Computed values

Ti₃Pt in Pm3̄n, Pb_{Ti} center, site fraction 1/24
functional: DFT (r2SCAN)
density of states within about 0.4 eV of the Fermi energy: 1.080 states/eV per atom

NiAg₂Cu₅ in Pmmm, Li_{Cu} center (next to 2 Ag and 10 Cu), site fraction 1/20
functional: DFT (r2SCAN)
density of states within about 0.4 eV of the Fermi energy: 0.422 states/eV per atom